We ran r2SCAN+rVV10 on a 2-atom Rh cluster on monolayer 1T-SnS2 (lowest form found, unreacted with the surface) (remark: this method missed its lab check; rests on an intact structure that is metastable against reacting with the surface; the flat form isn't level) and found that its binding energy per atom against isolated adatoms (positive if bound) is -0.55 eV, its energy to detach one atom as an isolated adatom is -1.10 eV, its energy per atom relative to the bulk metal is 1.70 eV and its binding energy per atom against free atoms (positive if bound) is 4.09 eV.
When a 6-atom Au cluster on bare ZrN(100) (lowest form found, unreacted with the surface) is calculated with PBEsol (remark: the same calculation in r2SCAN+rVV10 missed its lab check; a larger cell may hold a lower, longer shape), the binding energy per atom against isolated adatoms (positive if bound) is 0.15 eV, the energy to detach one atom as an isolated adatom is 0.18 eV, the energy per atom relative to the bulk metal is 0.35 eV, the binding energy per atom against free atoms (positive if bound) is 3.38 eV, the energy to split into adsorbed clusters of 4 and 2 atoms is 0.48 eV and the energy to split into adsorbed clusters of 3 and 3 atoms is 0.61 eV.